We ran DFT-HSE06 on monoclinic ordered Mg0.5Cd0.25Zn0.25Te [#6] and found that its effective mass of electrons is 0.14 m0. We ran vdW-DF3-opt1 on PdPt3Si4 [P-1] (-4.5% uniaxial strain along [100]) and found that its density of electronic states g(E) within roughly 0.4 eV on either side of the Fermi level is 0.262 states/eV per atom.